Simulation summary

ordered Ge₁.₅Si₁.₅N₄ [R3, #146], +0.5% uniaxial strain along [0001] by PET-OMAD-S (machine-learned potential) -> volume 10.5 Å³/atom
CdSn₃S₄ [P4mm, #99] by rev-vdW-DF2 (remark: doubtful) -> density of states within about 0.2 eV of the Fermi level 0.101 states/eV per atom